DFT results

According to DFT-r2SCAN, Zn5Sr (#191) has a formation energy per atom of -0.18 eV/atom. According to DFT-HSE06, Y5SbP4 (Immm) has a formation energy per atom of -1.73 eV/atom. According to DFT-PBEsol, In3ScO6 (#146) has a volume per atom of 12.5 Å^3/atom. According to LAK, ScO (#194) has a volume per atom of 11.5 Å^3/atom. According to DFT-HSE06, ZnIrBa2O6 (#225) (remark: not the ground state; without LO-TO splitting) has a highest Γ-point phonon frequency of 770 1/cm. At the DFT-HSE06 level, GaAl4PSb4 (R3m) (+3% biaxial strain in the (0001) plane, other dimensions held) shows a calculated band-gap energy of 0.62 eV. According to DFT-PBEsol, Ca3GeO5 (#215) (remark: without LO-TO splitting) has a highest Γ-point phonon frequency of 758 1/cm. According to HSE12s+SOC, Ti3Si4C7 (#160) has a calculated smallest direct gap of 1.999 eV. According to MACE-MPA-0 (machine-learned potential), PbMg2GeAs4 (#82) has a wavenumber of the lowest-lying optical phonon at the Brillouin zone centre (negative if imaginary) of 45.29 1/cm. According to DFT-r2SCAN, V3C2N (Immm) (+0.5% biaxial strain in the (001) plane) has a wavenumber of the lowest-lying optical phonon at the Brillouin zone centre (negative if imaginary) of -77.17 1/cm. At the r2SCAN+SOC level, Sr2N2H (#15) (remark: doubtful: it includes the strain energy of another functional's geometry) shows a formation energy per atom of -0.65 eV/atom. According to DFT-r2SCAN, AgLa2Ba (#99) has a density of states N(E) averaged over approximately EF ± 0.2 eV of 1.289 states/eV per atom, an average Fermi velocity of 2.705 10⁵ m/s, a direction-averaged Drude plasma frequency of 3.182 eV, a basal-plane Drude plasma energy ħω_p of 3.143 eV, a free-carrier plasma energy in the c direction of 3.260 eV and an orientationally averaged ρλ figure of merit of 18.26 10⁻¹⁶ Ω m².